DFT results

Nd₄MgRu (space group F-43m)
functional: r²SCAN
average net Bader charge per Nd atom: 0.69 e
average net Bader charge per Mg atom: -0.65 e
average net Bader charge per Ru atom: -2.09 e

Hf₄C₂TeS (space group P-6m2)
functional: r²SCAN
average net Bader charge per Hf atom: 1.79 e
average net Bader charge per C atom: -2.28 e
average net Bader charge per Te atom: -1.16 e
average net Bader charge per S atom: -1.43 e

ordered Sr₀.₆₂₅Ca₀.₃₇₅ (space group Cmmm)
functional: r²SCAN
average net Bader charge per Sr atom: 0.57 e
average net Bader charge per Ca atom: -0.95 e

Cs₂K₂Au₂O (space group C2/m)
functional: r²SCAN
average net Bader charge per Cs atom: 0.75 e
average net Bader charge per K atom: 0.79 e
average net Bader charge per Au atom: -0.82 e
average net Bader charge per O atom: -1.45 e